Calculated properties

## thermal atomic layer deposition of Ru on Ru(0001) from Ru(dmbd)(CO)3 and H2O, with the metal precursor dosed first, doses: 10 Pa for 2 s then 100 Pa for 10 s, with 5 s purges, dmbd: 2,3-dimethylbutadiene
a mean-field microkinetic model on r²SCAN+rVV10//rev-vdW-DF2 (worse than guessing on published processes) results
remark: this model missed its lab check; the model has no sink for the precursor's carbon, so any that stays limits growth; self-limited growth
net areal density of Ru atoms added per cycle at 400 °C: 3.9 atoms/nm²